Computed values

- NbW3Se8 (Pmm2, #25): r²SCAN+rVV10 (remark: doubtful) average DOS within approximately ±0.4 eV of the Fermi level 0.247 states/eV per atom
- sylvanite AuAgTe4, (100) plane strained biaxially by -3%: PBE+D3(BJ) (remark: doubtful) strain energy Es 11.55 meV atom⁻¹
- Ge11Si (Cm, #8): SevenNet-0 (machine-learned potential) formation energy -0.01 eV atom⁻¹
- Sr2CaHf2O7 (I4mm, #107): PBE hole effective mass (harmonic mean over directions) 1.388 m0
- ordered AlSe0.75S0.25, 2D slab: HSE06@PBE calculated band gap Eg 2.70 eV
- ordered In0.5GaAl0.5O3 (R3, #146): MACE-MPA-0 (machine-learned potential) elastic modulus C44 74.02 GPa
- Hf3MoSi4 (Pm, #6): PET-OMat-S (machine-learned potential) formation energy -0.65 eV atom⁻¹
- Ge2CO2 (I-4m2, #119): MACE-MPA-0+D3(BJ) (machine-learned potential) G_VRH 58.38 GPa, modulus of elasticity (Hill average) 146.4 GPa, elastic modulus C11 286.9 GPa, elastic modulus C12 33.16 GPa, elastic modulus C13 60.37 GPa, elastic modulus C33 101.3 GPa
- ordered Ga0.5Al0.5Sb0.25As0.75 (Cm, #8), under biaxial strain of +2.25% in the (010) plane, other dimensions fixed: HSE06@PBE calculated Eg (direct) 0.751 eV
- Rb2Bi2Mn2O7 (P-3m1, #164): r²SCAN magnetic moment per atom 0.61 μB per atom
- Co3PdFe2 (P3m1): r²SCAN average DOS within approximately ±0.2 eV of the Fermi level 0.734 states/eV per atom, spin polarisation near the Fermi level -61.57 %, largest local spin magnetic moment μ_spin 2.808 μ_B
- Sr2NCl (R-3m, #166), (0001) plane strained biaxially by -1.5%: PBE strain energy Es 3.950 meV atom⁻¹, mean in-plane stress σ∥ (positive = tensile) -1.705 GPa
- SnSe (P42/mmc, #131): PBEsol calculated band gap Eg 0.00 eV [observed: SnSe (B29, Pnma): band gap = 0.88 eV]
- W2NbC3 (Immm, #71): LAK (remark: doubtful: it includes the strain energy of another functional's geometry) formation energy 0.02 eV atom⁻¹
- SrPbZr2O6 (Pmm2, #25), (010) plane strained biaxially by +0.8%: MACE-MPA-0 (machine-learned potential) average volume per atom 15.2 Å³ per atom
- SnZnSeTe (Pm, #6): HSE06 calculated band gap Eg 0.16 eV